Calculated properties

Crystal & Space group & System & Functional & Remark & Result \\
\hline
NiFeMn (11$\bar{2}$0) surface & P3m1 & slab thickness = 4.9 Å & GGA-PBEsol & doubtful & mean nearest-neighbor separation 2.280 Å; distance between the top and bottom atomic planes of the slab 3.489 Å; shortest interatomic distance 2.245 Å \\
potassium nitrate (11$\bar{2}$0) surface & R3m & slab thickness = 5.5 Å & r²SCAN & - & mean nearest-neighbor separation 1.552 Å; distance between the top and bottom atomic planes of the slab 4.302 Å; shortest interatomic distance 1.258 Å \\
Al$_2$Au$_2$EuK (010) surface & Cm & slab thickness = 4.9 Å & GGA-PBE & - & mean nearest-neighbor separation 2.795 Å; distance between the top and bottom atomic planes of the slab 4.780 Å; shortest interatomic distance 2.510 Å \\
GaCuBr$_4$ & P2/m & sheet, 2L & PBE+D3(BJ) & - & mean nearest-neighbor separation 2.543 Å; distance between the outermost atomic planes 9.199 Å; mean spacing of neighbouring layers 6.137 Å \\
HfWO4 & Cmmm & (010) surface, 10.5 Å film & GGA-PBE & - & mean nearest-neighbor separation 1.998 Å; distance between the top and bottom atomic planes of the slab 9.528 Å; shortest interatomic distance 1.912 Å \\
GeO2 & I41/amd & (001) surface, 9.1 Å film & GGA-PBEsol & - & mean nearest-neighbor separation 1.887 Å; distance between the top and bottom atomic planes of the slab 7.817 Å; shortest interatomic distance 1.868 Å \\
FeB-type NiY (001) surface & - & slab thickness = 13.5 Å & GGA-PBEsol & - & mean nearest-neighbor separation 2.607 Å; distance between the top and bottom atomic planes of the slab 12.21 Å; shortest interatomic distance 2.416 Å \\
NbSSe & P63mc & sheet, 3 layers & PBE+D3(BJ) & - & mean nearest-neighbor separation 2.509 Å; distance between the outermost atomic planes 15.59 Å; mean spacing of neighbouring layers 6.170 Å \\
GaAlSbAs & R3m & (11-20) surface, 6.3 Å film & r²SCAN & - & mean nearest-neighbor separation 2.495 Å; distance between the top and bottom atomic planes of the slab 4.890 Å; shortest interatomic distance 2.423 Å \\
C1b MnNiSb (110) surface & - & slab thickness = 6.2 Å & GGA-PBEsol & - & mean nearest-neighbor separation 2.471 Å; distance between the top and bottom atomic planes of the slab 4.329 Å; shortest interatomic distance 2.392 Å \\
CdI2-type magnesium iodide & P$\bar{3}$m1 & sheet, 2L & r2SCAN+D3(BJ) & - & mean nearest-neighbor separation 2.920 Å; distance between the outermost atomic planes 10.24 Å; mean spacing of neighbouring layers 6.903 Å \\
hexagonal magnesium diboride (11$\bar{2}$0) surface & - & slab thickness = 7.7 Å & GGA-PBE & - & mean nearest-neighbor separation 1.929 Å; distance between the top and bottom atomic planes of the slab 6.413 Å; shortest interatomic distance 1.582 Å \\
w-boron nitride (11$\bar{2}$0) surface & - & slab thickness = 12.7 Å & GGA-PBEsol & - & mean nearest-neighbor separation 1.521 Å; distance between the top and bottom atomic planes of the slab 11.36 Å; shortest interatomic distance 1.414 Å \\
gallium antimonide (110) surface & - & slab thickness = 8.8 Å & GGA-PBE & - & mean nearest-neighbor separation 2.680 Å; distance between the top and bottom atomic planes of the slab 7.183 Å; shortest interatomic distance 2.667 Å \\
FeMn$_3$Te$_4$ (10$\bar{1}$0) surface & P$\bar{3}$m1 & slab thickness = 10.6 Å & GGA-PBEsol & - & mean nearest-neighbor separation 2.634 Å; distance between the top and bottom atomic planes of the slab 9.642 Å; shortest interatomic distance 2.453 Å \\
ZnSiN2 & P3m1 & (11-20) surface, 4.6 Å film & GGA-PBE & - & mean nearest-neighbor separation 1.761 Å; distance between the top and bottom atomic planes of the slab 3.461 Å; shortest interatomic distance 1.642 Å \\
NiPtSi$_2$ (110) surface & P4mm & slab thickness = 9.2 Å & LDA & - & mean nearest-neighbor separation 2.330 Å; distance between the top and bottom atomic planes of the slab 7.066 Å; shortest interatomic distance 2.260 Å \\
NbBiLi$_2$O$_6$ (11$\bar{2}$0) surface & R$\bar{3}$ & slab thickness = 5.1 Å & LDA & - & mean nearest-neighbor separation 1.921 Å; distance between the top and bottom atomic planes of the slab 4.656 Å; shortest interatomic distance 1.758 Å \\
Ga$_2$NP (11$\bar{2}$0) surface & P3m1 & slab thickness = 3.5 Å & GGA-PBEsol & - & mean nearest-neighbor separation 1.940 Å; distance between the top and bottom atomic planes of the slab 2.730 Å; shortest interatomic distance 1.824 Å \\
bridgmanite (magnesium metasilicate) & Pnma & (001)-oriented surface, slab thickness = 9.5 Å & LDA & - & mean nearest-neighbor separation 1.802 Å; distance between the top and bottom atomic planes of the slab 8.818 Å; shortest interatomic distance 1.655 Å \\
lead sesquioxide (010) surface & P2$_1$/c & slab thickness = 8.6 Å & GGA-PBE & - & mean nearest-neighbor separation 2.171 Å; distance between the top and bottom atomic planes of the slab 7.661 Å; shortest interatomic distance 2.064 Å \\
BiCuS$_2$ (100) surface & Pnma & slab thickness = 12.3 Å & GGA-PBEsol & - & mean nearest-neighbor separation 2.360 Å; distance between the top and bottom atomic planes of the slab 10.98 Å; shortest interatomic distance 2.218 Å \\
GaCuI$_4$ & C2/m & sheet, 2L & PBE+D3(BJ) & doubtful & mean nearest-neighbor separation 2.758 Å \\
β-TaNO (010) surface & P2$_1$/c & slab thickness = 7.5 Å & GGA-PBEsol & - & mean nearest-neighbor separation 1.966 Å; distance between the top and bottom atomic planes of the slab 6.487 Å; shortest interatomic distance 1.890 Å \\